DFT results

Sr-Hg-Ga compound SrHg3Ga in I4mm
functional: DFT (PBEsol)
remark: without LO-TO splitting
highest zone-center phonon frequency: 181 cm⁻¹

TlCdRhCl6 (thallium cadmium rhodium chloride) in P312, +1% biaxial strain in the (10-10) plane
functional: HSE06 hybrid DFT
lattice constant c: 7.178 Å
density: 3.936 g/cm³
mean distance to the nearest neighbour: 2.479 Å
shortest distance from Tl to its first shell of neighbours: 3.255 Å
longest distance from Tl to its first shell of neighbours: 3.291 Å
strain normal to the (10-10) plane: -0.816 %

Zr2AlN in C2/m
functional: HSE06 hybrid DFT
density of states within about 0.4 eV of the Fermi level: 0.298 states/eV per atom
highest zone-centre vibration of the computed cell: 532.5 cm⁻¹

Mg-Hf-Zr-Zn compound Mg2Hf5Zr3Zn2 in Imm2
functional: r2SCAN meta-GGA
bulk modulus: 87 GPa

HfSiO4 in P4/nbm
functional: r²SCAN+D3(BJ)-ATM
formation energy: -3.35 eV per atom
lab value: HfSiO4 (hafnon (zircon structure), I41/amd): formation enthalpy -2050.6 kJ/mol, or -3.5422 eV/atom (298 K, drop solution calorimetry)

eta-AuSn4 in Ccce, +1.6% uniaxial strain along [001]
functional: AM05
density of states within about 0.2 eV of the Fermi level: 0.454 states/eV per atom

CsRbBi2S4 in C2, +3.6% shear strain between [100] and [010]
functional: HSE06 hybrid DFT
remark: without LO-TO splitting
highest zone-center phonon frequency: 316 cm⁻¹

SrPb3Ga4O10 (strontium lead gallium oxide) in P1
functional: DFT (PBEsol)
lowest optical phonon at the zone centre (negative if imaginary): 35.16 cm⁻¹
mean electronic relative permittivity: 5.560
long-wavelength refractive index (mean over directions): 2.358